DFT results

r2SCAN+rVV10 predicts that a surface Ru atom (bonded to 9 Ru, and to 2 C and Cr of the adsorbate; 0.2 Å above the adsorbate-free surface's top heavy atom; one of 3 alike) beside intact adsorbed Cr(CO)6 on clean Ru(0001) (coverage 0.99 per nm²) (remark: at best metastable, as a reacted form is lower) has a shortest bond length Ru-Ru of 2.69 Å, a longest bond length Ru-Ru of 2.79 Å, a shortest bond length Ru-C (to the adsorbate) of 2.21 Å, a longest bond length Ru-C (to the adsorbate) of 2.23 Å and a bond length Ru-Cr (to the adsorbate) of 2.77 Å.